| formula | space group | system | method | remark | result |
|---|---|---|---|---|---|
| SrAsH | R3m | +1.5% biaxial strain in the (0001) plane | B1WC | - | theoretical minimum vertical band gap 2.339 eV; median ħω of optical transitions 5.347 eV |
| GeTa₄C₄Sn | I4̄ | - | WC | doubtful: it includes the strain energy of another functional's geometry | E_form 0.4 eV/atom |
| rocksalt YSe | - | - | SOGGA | - | N(E) within ~0.2 eV of EF 0.483 states/eV per atom; average vF 8.624 10⁵ m/s |
| TiRuO₃ | R3̄m | - | v2-sregTM | - | theoretical electronic band gap 0.0 eV |
| Fe2AlGe | Fmm2 | spins ferromagnetic | PBEsol | doubtful | spin polarization near the Fermi level -7.06 % |
| Ba2UMnS6 | Fm-3m | - | HISS | - | theoretical electronic band gap 1.2 eV |
| PtFe15 | Pm-3m | +1% uniaxial strain along [001] | TM | - | N(E) within ~0.4 eV of EF 0.820 states/eV per atom; spin polarization near the Fermi level 16.93 %; maximum spin magnetic moment on a single atom 2.444 μB |
| Co₃PtN | P4̄m2 | - | optB88-vdW | not the ground state | magnetic moment 0.0 μB per atom |
| C₅N₄ | R3c | [11̄00]–[112̄0] shear strain: +2.25% | rev-vdW-DF2 | - | energy difference ΔE with respect to the unstrained lattice 0.202 meV/atom; tangential stress 0.208 GPa |
| Mn₅Fe | Cmmm | - | PBEsol | doubtful; without LO-TO splitting | highest optical phonon frequency at Γ 301 cm-1 |
| HfNbZr₂Ti₄As₄ | Amm2 | - | HSEsol | - | theoretical electronic band gap 0.0 eV |
| Mo3Co4Sn2 | P-3m1 | +1.12% shear strain between [1-100] and [0001] | r2SCAN+rVV10 | - | N(E) within ~0.2 eV of EF 0.570 states/eV per atom; spin polarization near the Fermi level 26.59 %; maximum spin magnetic moment on a single atom 1.674 μB |